SevenNet-0 (machine-learned potential) predicts that tetragonal LaTeSe2O (space group P4/nmm) has an average volume per atom of 25.0 Å^3/atom.
DFT (r2SCAN) predicts that a (110)-oriented ScZrP$_{2}$ surface (space group P4/mmm) (t$_{film}$ = 10.5 Å) has an electronic DOS in a window of about ±0.2 eV centered on the Fermi energy of 0.269 states/eV per atom.
DFT-PBEsol predicts that Co$_{4}$NiCu$_{2}$ (space group R3m) has an average volume per atom of 10.7 Å^3/atom.
hybrid DFT (HSE06) gives a (11$\bar{2}$0)-oriented Ba$_{2}$PtAl$_{2}$ surface (space group R$\bar{3}$m) (t$_{film}$ = 8.6 Å) (remark: doubtful: it includes the strain energy of another functional's geometry) a specific surface energy of 0.63 J/m^2.
r2SCAN+SOC predicts that Ga$_{4}$N$_{3}$As (space group Cm) (remark: doubtful: it includes the strain energy of another functional's geometry) has an E$_{form}$ of -0.28 eV per atom.
SOGGA predicts that HfPt$_{2}$Ni (space group P4/mmm) has an electronic DOS in a window of about ±0.4 eV centered on the Fermi energy of 0.261 states/eV per atom.
vdW-DF3-opt2 gives Hf$_{6}$VC$_{7}$ (space group C2/m) an electronic DOS in a window of about ±0.4 eV centered on the Fermi energy of 0.239 states/eV per atom.
DFT (r2SCAN) predicts that a (100)-oriented Ni$_{5}$Ge surface (space group Cmmm) (t$_{film}$ = 5.3 Å) has a specific surface energy of 2.21 J/m^2.
DFT-PBEsol predicts that Sc$_\text{Zr}$ in MgZrRhCu (space group F$\bar{4}$3m) (1 of 8 replaced) has a substitutional energy of -0.22 eV.
DFT (r2SCAN) gives Al$_\text{Zn}^{0}$ in Y$_{3}$Zn$_{2}$Al$_{3}$ (space group Cmcm) (48-atom supercell, referenced to the pure elements) an energy of formation of -0.05 eV.
DFT (r2SCAN) gives Be$_\text{Ga}$ in In$_{2}$Ga$_{2}$PAs$_{3}$ (space group P$\bar{4}$m2) (1 of 8 replaced) an a of 4.084 Å, a cell parameter along the c axis of 11.72 Å, an average distance from the dopant site to its 4 nearest neighbors of 2.312 Å and a volume change per atom of -1.752 %.
PBEsol+DMFT predicts that CoCu$_{3}$ (space group P$\bar{6}$m2) has a maximum long-time d-shell magnetic moment in the paramagnetic phase of 0.917 Bohr magnetons, an instantaneous d-shell moment (maximum over sites) of 1.618 Bohr magnetons and a quasiparticle mass renormalization of 2.418.
HSE06+D3 gives In4Sb4SeS3 (space group Cm) an average distance between Se and its 3 nearest neighbours of 2.641 Å and an average distance between S and its 3 nearest neighbours of 2.528 Å.
HISS predicts that F$_\text{O}$ in K$_{4}$IrO$_{4}$ (space group C2/m) (1 of 16 replaced) has a largest local magnetic moment (spin contribution) of 1.526 Bohr magnetons.
hybrid DFT (HSE06) gives a (100) film of MgLaIrGe2 (about 12 Å thick, with Y for the outermost La) an electronic DOS in a window of about ±0.2 eV centered on the Fermi energy of 0.371 states/eV per atom.
DFT (r2SCAN) gives Cu$_\text{i}^{0}$ in MnSb$_{4}$Se$_{7}$ (space group C2/m) (36-atom supercell, referenced to the pure elements) (remark: not the ground state) an energy of formation of 0.75 eV.
PET-OMAD-S (machine-learned potential) gives a (110)-oriented La$_{3}$Ag$_{2}$Zn surface (space group P4/mmm) (t$_{film}$ = 10.6 Å) a specific surface energy of 0.72 J/m^2.
SevenNet-0 (machine-learned potential) gives H$_\text{i}^{0}$ in MgHf$_{2}$O$_{5}$ (space group Cmc2$_{1}$) (32-atom supercell, referenced to the pure elements) an energy of formation of 1.29 eV.
r2SCAN+rVV10 predicts that Mo$_\text{Sn}$ in 4H-tin disulfide (1 of 8 replaced) has a substitutional energy of 0.17 eV.
hybrid DFT (HSE06) gives the (010) surface of Sc2Te3 (space group Immm) (8.7 Å film) a specific surface energy of 0.29 J/m^2.
DFT (LDA) gives potassium nickel trichloride (KNiCl$_{3}$) (space group C2/m) a magnetic moment per atom of 0.40 μB/atom.
hybrid DFT (HSE06) predicts that the (100) surface of ZrSnO4 (space group I-4m2) (4.0 Å film) has a calculated E$_{g}$^dir of 4.657 eV.
HSEsol predicts that the (010) surface of GaAl4PAs4 (space group Imm2) (10.0 Å film) (remark: doubtful: it includes the strain energy of another functional's geometry) has a specific surface energy of 0.91 J/m^2.
hybrid DFT (HSE06) predicts that GdHg (space group Pm$\bar{3}$m) has an electronic DOS in a window of about ±0.2 eV centered on the Fermi energy of 0.556 states/eV per atom, an electron spin polarization in an energy window around E$_{F}$ of 17.77 % and a largest local magnetic moment (spin contribution) of 7.436 Bohr magnetons.
MACE-MPA-0 (machine-learned potential) gives Ni$_\text{Ti}^{0}$ in MgTiNi$_{4}$ (space group F$\bar{4}$3m) (24-atom supercell, referenced to the pure elements) an energy of formation of 1.67 eV.
DFT-PBEsol predicts that a neutral Si vacancy in Ge3Si (space group R-3) (64-atom cell) has an electronic DOS in a window of about ±0.4 eV centered on the Fermi energy of 0.180 states/eV per atom.
DFT-PBEsol predicts that BaAuBiSe$_{3}$ (space group P2$_{1}$/m) has an E$_{form}$ of -0.83 eV per atom.
hybrid DFT (HSE06) predicts that a (101) slab of zinc silicate (Zn$_{2}$SiO$_{4}$) (space group I$\bar{4}$2m) (t$_{film}$ = 8.1 Å) has a calculated energy band gap of 4.65 eV. In experiments on bulk Zn2SiO4 (willemite, R-3), the band gap is 5.4 eV.
hybrid DFT (HSE06) gives a (100) surface slab of SrPd$_{2}$Sb$_{2}$ (around 14 angstroms thick, outermost palladium swapped out for nickel) a calculated energy band gap of 0.00 eV.
SOGGA predicts that K substituting for La in Mg2LaAg (space group F-43m) (1 in 8) has a substitutional energy of 2.10 eV.
PET-OMat-S (machine-learned potential) gives the (10-10) surface of Na3Ba3As2Bi (space group P-62m) (7.1 Å film) a specific surface energy of 0.44 J/m^2.
r2SCAN+D3(BJ) gives a sheet of WMoSSe3 (space group Pmc21) (1 layer) (remark: doubtful) an EA of 4.04 eV.